Calculated properties

r²SCAN gives Fe2As3O10 (space group P21/m, monoclinic) a magnetic moment of 0.0 μB/atom.